DFT results

[r²SCAN] MnPbF₆ [R3̄, no. 148], constrained to the PbReF₆ lattice (remark: doubtful: it relaxed to a cell whose proportions differ from the given one's by over 8%; without LO-TO splitting): top zone-centre optical mode = 593 1/cm
[SevenNet-l3i5 (machine-learned potential)] CdPb₂SSe₂ [Imm2, no. 44] (remark: without LO-TO splitting): top zone-centre optical mode = 173 1/cm
[HSE06] Pt₂Nb [Cmcm, no. 63] (remark: without LO-TO splitting): top zone-centre optical mode = 210 1/cm
[optB88-vdW] niobium(II) sulfide [P6̄m2, no. 187] (remark: without LO-TO splitting): top zone-centre optical mode = 355 1/cm
[PET-OMat-S (machine-learned potential)] Ga₂Ni₃W [P4/mmm, no. 123] (remark: without LO-TO splitting): top zone-centre optical mode = 225 1/cm
[HSE06] gamma′-Co₃Ta, +1.5% (001) biaxial strain, out-of-plane dimension fixed (remark: without LO-TO splitting): top zone-centre optical mode = 296 1/cm
[r²SCAN+rVV10] Sn₆SSeTe₄ [P3m1, no. 156] (remark: without LO-TO splitting): top zone-centre optical mode = 192 1/cm
[HSE06] RuVO₄ [Cmmm, no. 65] (remark: doubtful: the cells may be in different spin or electronic states, so their differences needn't come from the stated change; without LO-TO splitting): top zone-centre optical mode = 739 1/cm